{"formula": "Ta diffusion along the Σ = 5 symmetrical [001] tilt boundary on the (310) plane in body-centred cubic Mo", "xc": "RPBE", "remark": "the same calculation in r2SCAN missed its lab check", "E(substitutional Ta) − E(most stable Ta state there) [eV]": 0.00, "ΔE(Ta_Mo–V_Mo) vs. the lowest-energy Ta configuration there [eV]": 1.56, "ΔE_int for Ta (interstitial or interstitialcy, relative to the most stable Ta state there) [eV]": 1.91}